Calculated properties

compound, symmetry, functional, result
Na2TlBiSe4, P2/m, HSE06, calculated least direct gap 0.87 eV; calculated band gap with spin-orbit coupling 0.38 eV; calculated least direct gap with spin-orbit coupling 0.80 eV
C2H6N4NaO4P, C2/c, HSE06, calculated least direct gap 6.47 eV; calculated band gap with spin-orbit coupling 6.47 eV